{"compound": "free-standing (010) slab of polar orthorhombic (Pca21) Hf0.5Zr0.5O2 with 12 cation layers", "system": "P ∥ c, alternating Hf/Zr planes, unpassivated", "method": "r2SCAN+rVV10", "remark": "not checked against measurements", "surface stress along the 5.06 Å cell edge (tensile positive) [N/m]": -2.28, "transverse surface stress (90° to the 5.06 Å cell axis, tensile > 0) [N/m]": 1.05, "abs. shear surface stress (along the 5.06 Å cell axis) [N/m]": 0.08}
{"compound": "free-standing (001) slab of polar orthorhombic (Pca21) ZrO2 with 4 cation layers", "system": "P along [001], double-sided H2O adsorption (2 per face) with 1 H⁺ removed at P+ and re-adsorbed at P−, all per 27 Å² cell", "method": "r2SCAN+rVV10", "remark": "not checked against measurements", "surface stress along the 5.06 Å cell edge (tensile positive) [N/m]": 0.12, "transverse surface stress (90° to the 5.06 Å cell axis, tensile > 0) [N/m]": -1.13, "abs. shear surface stress (along the 5.06 Å cell axis) [N/m]": 1.01}